phonons alone in r2SCAN, at 300 K gives orthorhombic La$_4$Ni$_3$Ir (Pmm2, No. 25) an electron λ$_{mfp}$ (300 K, r2SCAN) of 3.3 nm. HSE06 with spin-orbit coupling where it matters, over all directions gives rhombohedral BaGa$_2$As$_2$O$_7$ (R32, No. 155) an electron band mass of 1.86 m₀. DFT-HSE06 gives Cu2AlBSe4 (I-4) a computed minimum direct energy gap of 2.65 eV. DFT-HSE06 predicts that tetragonal YbAgS$_2$ (I4$_1$/amd, No. 141) has a computed E$_{gap}$ of 0.00 eV. r2SCAN+rVV10 gives rhombohedral CePa$_2$O$_7$ (R$\bar{3}$m, No. 166) a theoretical density of 8.83 g cm⁻³, an E$_{compound}$ − E$_{competing}$ phases of -1 meV per atom and a cohesive energy (E$_{coh}$) of 7.65 eV atom⁻¹. DFT-HSE06 predicts that Y2W2O9 (P21/c) has a V/N of 12.1 Å³ per atom. DFT-r2SCAN gives tetragonal ZnIn$_2$SnSb$_4$ (I$\bar{4}$2m, No. 121) a net magnetization of 0.00 μB per atom. DFT-r2SCAN predicts that In5As3S3 (Cm) has a theoretical density of 4.81 g cm⁻³, an E$_{compound}$ − E$_{competing}$ phases of 29 meV per atom and a cohesive energy (E$_{coh}$) of 3.20 eV atom⁻¹. DFT-HSE06 predicts that triclinic Sr$_2$La$_2$MgTi$_3$O$_{12}$ (P1, No. 1) has a Δn at 193 nm (HSE06 bands) of 0.081 and an index of refraction at λ = 193 nm (HSE06) of 2.19. DFT-r2SCAN gives TaCo4Ga3 (I4/mmm) a bandwidth of hyperbolic dispersion of 0.00 eV, a C* value in CIELAB colour space of 3, a L* value of 74.3, a red–green coordinate a* of 1, a CIE 1976 colour parameter b* of -3 and a minimum principal-axis plasma energy ħω_p,min of 2.22 eV. DFT-PBEsol gives trigonal CaSiTeO$_6$ (P312, No. 149) (temperature: 300) a maximum directional κ$_{lat}$ at room temperature from the phonon BTE with PBEsol force constants of 15.13 W/mK, an average lattice thermal conductivity of the isotopically pure crystal at room temperature (BTE, PBEsol) of 12.17 W/mK, a 4ph share of the total scattering rate of heat-carrying phonons in a PBEsol phonon BTE calculation at room temperature of 4.0 %, a phonon mean free path at 50% cumulative lattice thermal conductivity at room temperature (BTE, PBEsol) of 41.4 nm, an a-axis lattice thermal conductivity at room temperature (BTE, PBEsol) of 15.13 W/mK and a PBEsol phonon thermal conductivity in the b direction at room temperature from Boltzmann transport theory of 15.13 W/mK. DFT-r2SCAN gives the (001) surface of TiTa6W5 (Amm2) a γ$_{surf}$ of 2.91 J m⁻².